| crystal | space group | case | theory | remark | result |
|---|---|---|---|---|---|
| gas-phase dissociative electron attachment e⁻ + CoCp(N2) → Co(N2)⁻ + Cp | - | - | PBE0-D3(BJ)//ωB97X-D3(BJ) | not checked against measurements | thermochemical threshold E_th(0 K) 2.93 eV |
| the reaction WF* + H* → W* + HF* on Si-terminated tetragonal WSi2(112) | - | - | harmonic transition-state theory on rev-vdW-DF2 | this method missed its lab check on barriers; a much lower path may exist | log10(k_f/s⁻¹) at 200 °C, per site at unit coverages -19.6; log10(k_f/s⁻¹) at 300 °C, per site at unit coverages -13.9; log10(k_f/s⁻¹) at 400 °C, per site at unit coverages -9.9; log10 of the site-normalized backward rate constant in s⁻¹ at unit coverages, 300 °C 7.7 |
| gas-phase ion-pair formation e⁻ + Zr(NMe2)(OH)2 → Zr(OH)2⁺ + NMe2⁻ + e⁻ | - | - | ωB97M-V//ωB97X-D3(BJ) | not checked against measurements | thermochemical threshold E_th(0 K) 9.62 eV |
| a 6-atom Pd cluster on α-cristobalite SiO2(101) with 4.9 single silanols per nm² | - | lowest form found, unreacted with the surface | HSE06+D3(BJ)//r²SCAN+rVV10 | the same calculation in r2SCAN+rVV10 missed its lab check; may include a change of the surface itself | binding energy per atom relative to isolated adatoms (positive = bound) 0.88 eV; cohesive energy per atom of the adsorbed cluster, including its bonding to the surface, vs. free atoms (positive = bound) 1.85 eV; binding energy relative to separate adsorbed clusters of 4 and 2 atoms (positive if bound) 1.85 eV |
| diamond-cubic Ge | - | substitutional O, at the measured lattice, charge -2, atom: Ge with 4 Ge at 2.48 to 3.19 Å and 1 O at 3.01 Å, 2.0 Å from the defect | PBEsol ΔSCF on r²SCAN geometries | such values missed their lab check; one k-point can split like atoms by about 0.3 eV; less sure, as charge may have moved towards the hole; it made Ge-O's shifts about four times too small | Ge 2p core-level binding energy shift from the defect-free crystal -1.04 eV |
| hcp Ru | P63/mmc | Sn migration by the vacancy mechanism, path: the lowest for long-range travel, on Ru's site, paired with a vacancy of Ru | r²SCAN | - | diffusion barrier 2.60 eV |
| low-density amorphous structure of InGaZnO4 at 5.53 grams per cubic centimetre | - | In atom (neighbours O at 2.08, 2.09, 2.12, 2.16 and 2.18 Å; nearest metal Zn at 2.94 Å; 5.31 Å from the defect) at an O vacancy (charge +1; the missing O was bonded to 3 In and 1 Zn; nearest metals In at 1.9 Å, Zn at 2.2 Å, In at 2.5 Å, In at 2.8 Å and In at 2.9 Å) | HSE06 on r²SCAN geometries | a learned potential made the glass; this form is never the stable one in HSE06 | s-orbital spin population in the atom's PAW sphere 0.005 electrons; p spin population ρ_p inside the atom's PAW sphere 0.003 electrons; atomic d spin population ρ_d within the PAW radius 0.001 electrons |
| SiO2 on Si0.75Ge0.25(001) strained to Si | - | Si dangling bond (backed by two Si and one Ge, a model of the Pb1 centre) near the interface, 1.0 Å into the Si0.75Ge0.25 from interface 1, total charge 0, reaction: Si• + H2O → Si-OH + H | RPBE | one path at one site in one model; the released atom ends up bonded, not free; an end point may not be fully relaxed; not checked against measurements | E_IS relative to neutral DB + H2O(g) 0.17 eV; transition-state energy, E_TS, with the bare neutral dangling bond and H2O in the gas phase as the energy zero 2.14 eV; final-state energy relative to the isolated neutral dangling bond and gas-phase H2O 0.40 eV |
| amorphous In-Ga-Zn oxide (In:Ga:Zn = 10:1:1) | - | O atom (bonded to 3 In; 2.88 Å from the defect) at an O vacancy holding one H (charge -1; as H on metal; the missing O was bonded to 3 In; nearest metals In at 2.1 Å, In at 2.1 Å, In at 3.1 Å, In at 3.6 Å and Ga at 3.7 Å) | HSE06 on r²SCAN geometries | such values missed their lab check; a learned potential made the glass; it may ionize in a larger cell; metals trap two of the electrons, and in HSE06 such forms are almost never as stable as charge +1; includes a lasting rearrangement of the glass | ¹⁷O quadrupolar coupling constant C_Q 6.51 MHz |
| amorphous Al2O3 surface bearing 7.2 OH groups per nm² | - | reaction O-H* + GaMe3 → O-GaMe2* + CH4 (GaMe3 = trimethylgallium) at a full inhibitor layer of aniline (bound by aniline + OH* → C6H6N* + H2O; 4.5 per nm²), less one molecule per cell,, A = 1.11 nm², P = 10 Pa | transition-state theory on r²SCAN+rVV10 | not checked against measurements; one patch of a glass that a learned potential made; the slab has a lower form; with estimated vibrations | Arrhenius activation energy of the gaseous product's desorption step, 250 °C 0.07 eV; log10 of the product desorption prefactor in s⁻¹ (250 °C) 12.5; log10(k_des/s⁻¹) of the gaseous product at 250 °C 11.8 |
| phosphosilicate glass with one P to eight Si (modelled as Si32P4O74) | - | reaction Si-O + HBr → Si-Br + H-O of one molecule with one Si-O bond, at one 1.63 Å bond picked for a low product, with the attacked Si bonded to 4 O, and the leaving O to 2 Si at an angle of 137° to the bond, in the product | r²SCAN+rVV10 | the glass is a bond-switching model | atoms-in-molecules (AIM) charge on the Si undergoing attack 3.15 e; net Bader charge on the departing O -1.46 e; Bader effective charge of the Br atom originating from the molecule -0.68 e; Bader charge q(H) of the transferred atom 0.66 e |
| Al(CH3CH(CH2)CH3)2(CH2CHCH2) adsorbed on Al/Ir-terminated IrAl(110) | - | - | detailed balance with unit sticking on rev-vdW-DF2 | this method missed its lab check on binding energies; a pose with a barely broken bond is lower; some starts fell apart, so it may be short-lived | log10 k_des (s⁻¹) at 200 °C -10.2; log10 k_des (s⁻¹) at 300 °C -4.8; log10 k_des (s⁻¹) at 400 °C -1.1 |
| hydroxylated monoclinic ZrO2(-111), with 4.5 bridging OH per nm² | - | O atom (in CH3O3S; bonded to S; accepting an H bond from O) of reacted MeSO3H (split into CH3O3S (on Zr) and H (on O)), coverage 0.75 per nm² | r²SCAN ΔSCF on r²SCAN+rVV10 geometries | its lab check passed, but had no case like this; other products may be lower | oxygen 1s ionisation energy referred to the adsorbate-free surface's vacuum level after calibration against a single measured line 537.02 eV; O 1s BE shift from the substrate signal 2.35 eV; initial-state contribution to the substrate-referenced oxygen 1s binding-energy shift 0.97 eV; O 1s final-state shift vs. the substrate line 1.38 eV |
| the reaction SiH3I* → SiH2I* + H* on Ni/Si-terminated NiSi(111) | - | - | harmonic transition-state theory on optB88-vdW//rev-vdW-DF2 | the same calculation in rev-vdW-DF2 missed its lab check on barriers; DFT didn't follow the whole path | log10 of the forward rate constant in s⁻¹ at 200 °C 8.5; log10 of the forward rate constant in s⁻¹ at 300 °C 9.0; log10 of the forward rate constant in s⁻¹ at 400 °C 9.4; log10 of the site-normalized backward rate constant in s⁻¹ at unit coverages, 300 °C -1.1; log10 of the reaction probability per gas-surface collision at 300 °C -1.8 |
| a free-standing (112) film of 8 cation layers cut from tetragonal (P42/nmc) Hf0.5Zr0.5O2 | - | indexed on a 3.6 × 3.6 × 5.2 Å cell, Hf and Zr in alternate planes, with 1 × (O added as a peroxide) on each face per 37 Å² cell | r²SCAN+rVV10 | not checked against measurements | size of the in-plane polar shift between the cation and anion sublattices in the middle of the film 0.036 angstrom; magnitude of the out-of-plane cation off-centering relative to the anions at the slab center 0.000 angstrom |
| gaseous SbMe2(iPr) | - | name: isopropyldimethylantimony | ωB97M-V without VV10//ωB97X-D3(BJ) | not checked against measurements | α_iso (static, electronic) 16.4 Å³ |
| non-crystalline Ga-Zn oxide of metal composition Ga:Zn = 2:1 | - | Zn atom (bonded to 4 O; 2.19 Å from the defect) at an O vacancy holding one H (charge +1; as H on metal; the missing O was bonded to 2 Ga and 1 Zn; nearest metals Ga at 1.8 Å, Zn at 2.2 Å, Ga at 2.8 Å, Ga at 3.1 Å and Ga at 3.3 Å) | r²SCAN | not checked against measurements; a learned potential made the glass; without the cell's charged background, about 0.2 eV higher per unit of positive charge; with the core hole its sign may differ | initial-state chemical shift of the Zn 1s binding energy from its mean in the defect-free film 0.67 eV; initial-state ΔBE(Zn 1s) vs. the same atom without the defect 0.36 eV |
| cubic Al | Fm-3m | brittle cleavage along a (111) sheet of Pt solutes occupying Al lattice sites, Γ_Pt = 3.63 nm⁻² (1 per 4 primitive 2D cells), cell charge q = 0, cleaved between atomic planes spaced by 2.30 Å | r²SCAN+rVV10 on r²SCAN geometries | not checked against measurements | relaxed W_sep (total for the two surfaces) 2.22 J/m² |
| Si-N bond scission by aqueous H2SO4 in Si(NHSiH3)2(OH)-NHSiH3 (a model cluster for Si3N4) | - | extra explicit H2O: 3, etchant: 1 mol/L, preassociated, mechanism: associative | LC-ωPBE-D3(BJ)/SMD//B3LYP-D4 | this method missed its lab check | ΔG(separated reactants → reactant complex) at 25 °C 1.5 kJ mol⁻¹; Gibbs free energy of the first transition state (Si-O bond formation) relative to the separated reactants at 25 °C 20.3 kJ mol⁻¹; ΔG(INT1, adduct) at 25 °C relative to separated reactants 7.5 kJ mol⁻¹; G_rel of intermediate 2 (adduct, 25 °C, reference: reactants at infinite separation) 7.1 kJ mol⁻¹; free energy of the hydrogen-transfer transition state TS2 with respect to the isolated reactants at 25 °C 6.1 kJ mol⁻¹; Gibbs free energy of the third intermediate (adduct) relative to the separated reactants at 25 °C -15.1 kJ mol⁻¹ |
| clean Cu(111) | - | reaction Mo(MeCp)(CO)2(NO) → O* + C8H7MoNO2* (Mo(MeCp)(CO)2(NO) = dicarbonyl(methylcyclopentadienyl)(nitrosyl)molybdenum), A = 0.88 nm², P = 10 Pa | transition-state theory on optB88-vdW//r²SCAN+rVV10 | r2SCAN+rVV10 missed its lab check on sticking probabilities; with estimated vibrations | activation energy of the reaction from the adsorbed state, from the local Arrhenius slope at 250 °C 0.75 eV; log k (base 10, k in s⁻¹) for the surface reaction from the adsorbed state at 250 °C 5.2; log10 of the reverse rate constant in s⁻¹ at 250 °C -3.1; log10 of the reactive sticking coefficient at 250 °C -5.9 |
| diamond cubic Si | - | C-vacancy complex, μ_tot(q = +1) = 1 μB, μ_tot(q = 0) = 0 μB | DD-r²SCAN | the spin is unsure; may be a broken-symmetry spin state; such values missed their lab check | vertical photoluminescence energy for electron capture at charge +1 0.79 eV; vertical optical transition energy for electron ionization at q = 0 1.11 eV; vertical optical transition energy for hole ionization at q = +1 0.36 eV |
| a 2-atom Rh cluster on monolayer 1T-HfS2 | - | lowest form found, including any reaction with the surface | HSE06+D3(BJ)//r²SCAN+rVV10 | the same calculation in r2SCAN+rVV10 missed its lab check; it reacts with the surface, and a lower structure may well be missing | binding energy per atom relative to isolated adatoms (positive = bound) 0.53 eV; cohesive energy per atom of the adsorbed cluster, including its bonding to the surface, vs. free atoms (positive = bound) 4.47 eV |
| bare β-Si3N4(0001) | - | band of the scissor of CH2 bonded to C and N (mixed with the umbrella of CH3 bonded to N; the lower in wavenumber of 2 such; one mode per cell) at the reacting site after the step Hf(NEtMe)4 → Hf(NEtMe)3* + NEtMe*, 1.5 nm² cell | rev-vdW-DF2 | such values missed their lab check in r2SCAN+rVV10; the product may have lower forms | harmonic vibrational frequency 1394 cm-1 |
| wurtzite AlN co-doped with Mg (25% of cation sites) and Ta (12.5% of cation sites) | - | (0001) film, ε_xx = ε_yy = -3%, single SQS cell (Al30Mg12Ta6N48) | LDA | not checked against measurements | ε_⊥^S (static, E ⊥ c) 9.12; ε_33^S (static) 10.95 |